Within BLYP, Mg2GeSe4 (space group Fd-3m) (remark: without LO-TO splitting) is found to have a highest Γ-point phonon frequency of 269 cm⁻¹.
Within HSE12s, HfPd2Cu (space group P4/mmm) is found to have a density of electronic states g(E) within roughly 0.2 eV on either side of the Fermi level of 0.573 states/eV per atom and an average Fermi velocity of 4.195 10⁵ m/s.
Mo$_{2}$Rh$_{3}$Ag$_{3}$ (space group Amm2) was studied in MACE-MPA-0 (machine-learned potential), where its volume per atom equals 16 Å³/atom.
Within DFT-r2SCAN, SnSi$_{5}$ (space group Imm2) is found to have an orientationally averaged effective hole mass (harmonic average) of 0.196 m_0.
Within DFT-r2SCAN, FePt$_{3}$B$_{2}$ (space group Fmm2) (at the lattice parameters of FeNi$_{3}$B$_{2}$) is found to have a lowest zone-centre optic mode frequency (negative when imaginary) of -105.3 cm⁻¹.
Within DFT-PBEsol, Sc$_{2}$S$_{2}$Te (space group Immm) (ε$_{biax}$ = +1.5% in the (100) plane) is found to have an energy difference ΔE with respect to the unstrained lattice of 4.138 meV/atom and an average in-plane stress (σ$_{xx}$ + σ$_{yy}$)/2 (tensile > 0) of 1.780 GPa.
Within r²SCAN+rVV10, Sn$_{2}$STe (space group R$\bar{3}$m) (pressure: 2 GPa) is found to have a lowest zone-centre optic mode frequency (negative when imaginary) of -34.84 cm⁻¹.
LiPN2 (space group I-42d) was studied in DFT-PBEsol, where its lattice parameter a equals 4.532 Å, its c lattice constant equals 7.244 Å, its D$_{calc}$ equals 2.943 g/cm^3 and its average nearest-neighbor distance equals 1.753 Å. Measurements on it find a = 4.567, c = 7.14 Å (chalcopyrite).